Computed values

crystal, space group, theory, remark, electron effective mass m* [m₀]
Al3Ga2InSb6, No. 156, EV93, -, 0.06
Cu2GaO4Sc, No. 164, AM05, -, 0.46
As4Cs3H4Rb, No. 1, r2SCAN+D4, -, 0.46
YGaF6, Fm-3m, LDA, -, 0.59
Br2MgSr, No. 166, HSE06, -, 0.33
gallium niobate, No. 82, TASK, doubtful, 4.17
Al4Ga3InP8, No. 160, r²SCAN, -, 0.36
ZnHfN2, I-42d, MS0, -, 0.63